- monoclinic InGaZnO4 (IGZO) [P2/m], substitutional phosphorus impurity at the oxygen site, Ga and Zn ordered in rows, charge 0, spin 1/2, on the O site with 2 Ga and 2 Zn at a mean 2.03 Å, about Cs symmetry, nucleus: In with 6 O at 2.13 to 2.24 Å, 3.44 Å from the atom with the most spin: PBEsol on HSE06 geometries (remark: this charge is never the stable one; the isotropic part lacks core polarization) ¹¹⁵In isotropic hyperfine constant -21.7 MHz, anisotropic ¹¹⁵In hyperfine interaction constant b (A∥ = a + 2b) -0.20 MHz
- quartz (silica) [P3_221], substitutional rhenium impurity at the silicon site, net spin 1 μB at charge 0 and 2 μB at charge -1, in a metastable form at charge -1: DD-r²SCAN (remark: a lower electronic state was found; such values missed their lab check) Franck–Condon relaxation energy in charge state 0 after a vertical transition from charge state -1 1.43 eV, Huang-Rhys parameter for charge state 0, from the relaxed geometry of charge state -1 40, ħΩ (charge 0, 0/-1 configuration coordinate) 30 meV, Franck–Condon relaxation energy in charge state -1 after a vertical transition from charge state 0 1.59 eV, Huang-Rhys parameter for charge state -1, from the relaxed geometry of charge state 0 40, ħΩ (charge -1, 0/-1 configuration coordinate) 33 meV